Q: What does r2SCAN meta-GGA give for Mg2MnNb2O8 (C2/c)?
A: The heat of formation is -2.83 eV atom⁻¹.

Q: What does r2SCAN+rVV10 give for Li2Ac2Sn3 (Cmcm)?
A: The heat of formation is -0.77 eV atom⁻¹.

Task: estimate the r2SCAN meta-GGA result for Fe3Ni20B6 (Fm-3m).
Answer: heat of formation -0.23 eV atom⁻¹

Q: What does r2SCANh give for ThNiSn (F-43m)?
A: The heat of formation is -0.80 eV atom⁻¹.

Task: estimate the r2SCAN+U+rVV10 result for TlFeMo2O8 (P-3).
Answer: heat of formation -1.76 eV atom⁻¹

Task: estimate the r2SCAN meta-GGA result for KPtGe2 (Cmcm).
Answer: heat of formation -0.34 eV atom⁻¹

Q: What does r2SCAN meta-GGA give for SrCrF4 (I4/mcm)?
A: The heat of formation is -3.50 eV atom⁻¹.

Q: What does r2SCAN+rVV10 give for NiOsSb4 (P2/m)?
A: The heat of formation is -0.10 eV atom⁻¹.

Task: estimate the r2SCAN+rVV10 result for HgCdO2 (C2/m).
Answer: heat of formation -0.90 eV atom⁻¹

Task: estimate the r2SCAN meta-GGA result for LaCo4Ni (P-6m2).
Answer: heat of formation 0.02 eV atom⁻¹

Task: estimate the HSE06 hybrid DFT result for Cd4Te3O11(TeO3) (P-1).
Answer: heat of formation -1.07 eV atom⁻¹

Task: estimate the r2SCAN+U result for Cr6O11 (P-1).
Answer: heat of formation -2.15 eV atom⁻¹

Q: What does r2SCAN meta-GGA give for Nb10C7 (C2/m)?
A: The heat of formation is -0.61 eV atom⁻¹.

Task: estimate the r2SCAN meta-GGA result for Fe3Ni6Ga (Cmmm).
Answer: heat of formation -0.15 eV atom⁻¹

Task: estimate the r2SCAN meta-GGA result for NiZr2S4 (Cm).
Answer: heat of formation -1.57 eV atom⁻¹

Task: estimate the r2SCAN+rVV10 result for ZnIn2SnO6 (Ibca).
Answer: heat of formation -1.85 eV atom⁻¹